Simulation summary

CaAgCoAs2 (space group I-4m2), -1.5% biaxial strain in the (001) plane, other dimensions held; DFT-PBE; N(E) within ~0.4 eV of E<sub>F</sub>: 0.669 states/eV per atom; largest single-site spin moment (m<sub>max</sub>): 1.200 Bohr magnetons; strain energy: 4.294 meV/atom; average in-plane stress (tensile positive): -2.492 GPa
Ge<sub>2</sub>BiAsTe<sub>5</sub> (space group P3m1), P3m1 order with 20% unlike pairs; rev-vdW-DF2; calculated E<sub>gap</sub>: 0.32 eV
Sn<sub>3</sub>PbO<sub>4</sub>, freestanding sheet, -0.8% uniaxial strain in its plane, at right angles to a shortest lattice vector; rSCAN; calculated smallest direct gap: 3.196 eV
Al<sub>4</sub>AsPS<sub>3</sub> (space group P-6m2); DFT-PBE; cell volume per atom: 19.7 Å³ per atom
HfNbGa<sub>4</sub> (space group Pmmm); DFT-PBE; mass density: 8.765 g/cm^3; mean nearest-neighbor separation: 2.656 Å; cell length a: 2.924 Å; unit cell dimension b: 4.068 Å; length of lattice vector c: 8.764 Å; mean distance between the niobium site and the 14 closest atoms: 2.973 Å
Sn<sub>2</sub>Si<sub>6</sub>C<sub>5</sub>Ge<sub>3</sub> (space group P3m1), +1.5% shear strain between [1-100] and [0001]; rev-vdW-DF2; N(E) within ~0.4 eV of E<sub>F</sub>: 0.170 states/eV per atom; strain energy: 0.121 meV/atom; shear stress σ<sub>s</sub>: 0.159 GPa
Ga<sub>5</sub>AlPAs<sub>5</sub> (space group P3m1); DFT-PBE; m<sub>e</sub>*: 0.05 m₀
ordered BiSbSe<sub>1.5</sub>Te<sub>1.5</sub> (space group Pm), -1.5% biaxial strain in the (001) plane; DFT-HSE06; calculated E<sub>gap</sub>: 0.51 eV
ordered SnS<sub>0.4</sub>Se<sub>0.4</sub>Te<sub>0.2</sub> (space group Imm2); DFT-PBEsol; d<sub>max</sub> from Sn to its first coordination shell: 3.124 Å
Ta<sub>3</sub>W<sub>3</sub>C<sub>4</sub> (space group P3m1); DFT-PBE; formation energy: -0.25 eV atom⁻¹
CuPt-ordered In2PAs (space group R3m), +2% biaxial strain in the (0001) plane; DFT-PBEsol; strain perpendicular to the (0001) plane: -1.196 %
ordered Mg<sub>0.6</sub>Cd<sub>0.4</sub>O (space group I4/mmm), +1.2% biaxial strain in the (100) plane; DFT-PBEsol; length of lattice vector c: 22.50 Å; mass density: 5.531 g/cm^3; mean nearest-neighbor separation: 2.171 Å; smallest first-neighbour distance of magnesium: 2.061 Å; d<sub>max</sub> from Mg to its first coordination shell: 2.300 Å; strain perpendicular to the (100) plane: -0.868 %
BiPTa<sub>2</sub>O<sub>4</sub>S<sub>4</sub>, freestanding sheet; DFT-PBEsol; m<sub>e</sub>*: 0.63 m₀
NaZnHBr<sub>2</sub> (space group Pmmm); DFT-PBEsol; cell volume per atom: 19.4 Å³ per atom
lanthanum(III) oxide (space group P6/mmm), started as P-62m; MACE-MPA-0 (machine-learned potential); relative energy E<sub>rel</sub> (reference: P-3m1 structure): 239.0 meV/atom
Sr<sub>2</sub>TiLaO<sub>6</sub> (space group Fm-3m); DFT (LDA); N(E) within ~0.2 eV of E<sub>F</sub>: 0.697 states/eV per atom